## Sb2O5 [C2/c]
r2SCAN0 results
computed lowest direct band-gap energy E_dir: 3.861 eV

## Ga2O3 [R3m], -1.5% biaxial strain in the (0001) plane
r2SCAN results
computed lowest direct band-gap energy E_dir: 2.870 eV
experiment: unstrained Ga2O3 (β, C2/m): smallest direct gap 4.9 eV (ARPES)

## rock-salt barium oxide [No. 225], +4.5% shear deformation between [001] and [110]
LDA results
computed lowest direct band-gap energy E_dir: 1.707 eV
experiment: unstrained BaO (NaCl type, Fm-3m): smallest direct gap 3.98 eV (single crystal, 2 K, direct gap at X point)

## ordered Cs1.5Rb0.5Te [No. 115]
r2SCAN0 results
computed lowest direct band-gap energy E_dir: 3.359 eV

## phosphorus trifluoride [No. 40], under an applied pressure of 2 GPa
DD-RSH-CAM results
computed lowest direct band-gap energy E_dir: 10.75 eV

## K4FrBr5 [No. 71]
HSE06 results
computed lowest direct band-gap energy E_dir: 5.230 eV

## NS2O [No. 2], under an applied pressure of 8 GPa
HSE06+D3(BJ) results
computed lowest direct band-gap energy E_dir: 2.886 eV

## Al2GaScN4 [No. 65], [100] axis strained by +1.5%, remaining dimensions unchanged
B1WC results
computed lowest direct band-gap energy E_dir: 3.470 eV

## Al2Ga3BN6 [No. 156]
GW (G₀W₀@r2SCAN) results
computed lowest direct band-gap energy E_dir: 4.195 eV

## AcHgO6I [P312], +1.5% biaxial strain in the (0001) plane
r2SCAN results
computed lowest direct band-gap energy E_dir: 2.035 eV

## PbSrSe2 [No. 123]
r2SCAN0 results
computed lowest direct band-gap energy E_dir: 2.184 eV

## AlInAg2Se4 [No. 82]
HSE06 results
computed lowest direct band-gap energy E_dir: 1.596 eV